compound & symmetry & system & theory & CBM depth below vacuum [eV] \\
\hline
Ag$_2$In$_2$SiS$_6$(010) slab & Cc, no. 9 & terminated by S (out of SiS$_4$) over SiS$_3$ (out of SiS$_4$) and Ag, from the bulk band edges & DFT-r2SCAN & 4.93 \\
CuInGeSe$_4$(001) slab & I-4, no. 82 & terminated by a half-occupied layer of Ge over 2 Se, from the bulk band edges & DFT-HSE06 & 4.06 \\